First-principles data

wurtzite ZnO (P63mc), Os on Zn's site, charge +1, spin 3/2, about Cs symmetry, nucleus: Os with 5 O at 1.96 to 2.25 Å, part of the defect and with the most spin | HSE06 (remark: the ground state is unsure) | net spin on the atom (in its Voronoi cell) 2.206 electrons | net s spin on the atom (in its PAW sphere) 0.229 electrons | net p spin on the atom (in its PAW sphere) 0.025 electrons | net d spin on the atom (in its PAW sphere) 2.018 electrons | net f spin on the atom (in its PAW sphere) -0.005 electrons
GaN (000-1) face covered with adsorbed hydrogen, reaction SiH2(g) + H* → SiH3* (insertion in a surface bond) at a surface N atom, θ(H) = 3/4, in-plane cell area 1.05 nm² | RPBE//r2SCAN+rVV10 (remark: not checked against measurements; a structure isn't fully relaxed) | adsorption energy before reaction (negative if bound) -2.00 eV | reaction energy (from the separated reactants to the product) -2.41 eV
unsupported 6-cation-layer Hf0.5Zr0.5O2 (001) slab cleaved from the monoclinic P21/c phase, Hf/Zr alternating planes, 2×1 cell, bare surfaces, 2 La_Hf and 1 V_O per 53 Å² cell, dopants in the central layers | LDA on r2SCAN+rVV10 geometries (remark: not checked against measurements) | solution energy (taking up hexagonal La2O3 and giving off monoclinic HfO2) 0.308 eV per La
the gas-phase dissociative ionization e⁻ + Ru(vtms)(CO)4 → Ru(CO)4 + SiMe3(vinyl)⁺ + 2 e⁻, vtms: vinyltrimethylsilane | r2SCAN-D4//ωB97X-D3(BJ) (remark: not checked against measurements) | thermochemical threshold energy at 0 K 10.06 eV
the gas-phase oxidative addition Ir(EtCp)(CO) + CH3OH → IrH(CH3O)(EtCp)(CO) | PW6B95-D3(BJ)//ωB97X-D3(BJ) (remark: the same calculation in ωB97M-V missed its lab check on activation energies; strong spin-orbit coupling is left out) | activation enthalpy at 298 K (from separated reactants, singlet path) -38.1 kJ/mol
rearranged form of amorphous Si3N4 with NH2 and NH, then modified (added HF: 3.4 per nm²), recoil ejection of SiF(NH2) from the surface, kick along the outward normal to the group SiF(NH2) as a whole, which has 2 Si-N bonds to the surface and whose Si lies 2.02 Å below the highest atom, 1.16 nm² cell at 0 K | r2SCAN molecular dynamics (remark: not checked against measurements; a learned potential made the glass) | outward kinetic energy left to the SiF(NH2) once it has escaped (estimated after a recoil of 14.58 eV) 0.42 eV | outward kinetic energy left to the SiF(NH2) once it has escaped (estimated after a recoil of 15.38 eV) 1.84 eV
In-Ga-Zn oxide (amorphous, 10:1:1 metal atomic ratio), O atom (of a hydroxyl; neighbours Zn at 2.05 Å (which has 5 O), In at 2.26 Å (6 O), In at 2.27 Å (6 O); H at 0.968 Å; 0.97 Å from the defect) at interstitial H (charge +1; as a hydroxyl; nearest metals Zn at 2.5 Å, In at 2.7 Å, In at 2.8 Å, In at 2.8 Å and In at 3.4 Å), convolved with a 1 eV broadening function, energies calibrated on the observed peak of ZnO | r2SCAN with half a core hole (remark: not checked against measurements; a learned potential made the glass) | peak cross-section of the O K-edge absorption (1st of 2 peaks) 1.22 Mb | peak cross-section of the O K-edge absorption (2nd of 2 peaks) 1.09 Mb
In-Ga-Zn oxide (amorphous, 1:1:2 metal atomic ratio), O atom (bonded to 1 In, 1 Ga and 2 Zn; 2.81 Å from the defect) at an O vacancy (charge 0; the missing O was bonded to 1 In and 2 Zn; nearest metals Zn at 1.6 Å, Zn at 1.6 Å, In at 2.1 Å, Zn at 2.8 Å and In at 3.0 Å) | r²SCAN (remark: not checked against measurements; a learned potential made the glass; with the core hole its sign may differ) | initial-state O 1s binding-energy shift (relative to its element's mean in the defect-free film) 0.19 eV | initial-state O 1s binding-energy shift (relative to the same atom without the defect) 0.12 eV